First-principles data

an O vacancy with added 2 H near the interface of Al2O3 on Si(001) (0.2 Å into the amorphous Al2O3 from interface 1, the upper (001) face of Si against Al2O3) was studied in HSE06 (remark: one site in one model; the passivant doesn't stay bonded at the defect; includes a wider rearrangement of the stack; its depth differs with its charge; not checked against measurements), where its binding energy (positive if bound) relative to 2 separate atoms of interstitial H 6.4 Å into the amorphous Al2O3 (Fermi level at the VBM of Si) equals -0.05 eV.